{"compound": "S5 Sc6", "space_group": "C2/m", "system": "neutral vacant Sc site (VSc) (site 2 of 2), 33-atom simulation cell", "method": "PBEsol", "electronic density of states near the Fermi level (within about 0.4 eV) [states/eV per atom]": 0.456}
{"compound": "alpha-EuB3O6", "method": "PBEsol", "electronic density of states near the Fermi level (within about 0.4 eV) [states/eV per atom]": 0.734, "spin polarization near the Fermi level [%]": 97.08, "maximum local spin moment [μB]": 6.092}